DFT results

At the HSEsol level, ordered HfAl0.5Ga2.5 (Cmmm, orthorhombic) (remark: doubtful: it includes the strain energy of another functional's geometry) shows an energy of mixing from HfGa3 and HfAl3 in the I4/mmm structure of 17.24 meV/atom.